DFT results

When SiO2 (amorphous) is measured, the mean surface energy is 0.259 J/m² (296 K, surface in air, HF solution calorimetry). SevenNet-0+D3(BJ) (machine-learned potential) gives the (1 1 0) surface of stishovite (SiO2) (P42/mnm) (8.8 Å thick film) a specific surface energy of 1.74 J m⁻².
GGA-PBEsol predicts that the tetragonal Ga3As2P (1 0 0) surface (I-4m2) (8.0 Å thick film) has an IP of 5.07 eV.